Within r2SCAN+rVV10, C₁₆H₁₁ClOSe in P1̄, no. 2 is found to have a minimum carbon–hydrogen bond distance d_min of 1.08 Å, a NN C–C separation of 1.37 Å, a minimum oxygen–selenium bond distance d_min of 1.66 Å and a minimum carbon–chlorine bond distance d_min of 1.74 Å.
Within hybrid DFT (HSE06), Tl₂MgHfO₆ (thallium magnesium hafnium oxide) in R3, no. 146 is found to have a theoretical smallest direct gap of 2.35 eV, a theoretical electronic band gap Eg with SOC included of 2.33 eV and a theoretical direct band gap with SOC of 2.33 eV.
Within r2SCAN+rVV10, SrBi5O9 in P1 is found to have an average QTAIM atomic volume of Sr of 17.1 Å³, an average QTAIM atomic volume of Bi of 19.9 Å³ and an average QTAIM atomic volume of O of 15.6 Å³.
Zr₂P₂O₁₂Se in Cc, no. 9 was studied in DFT (r2SCAN), where its ρ equals 3.18 g cm⁻³.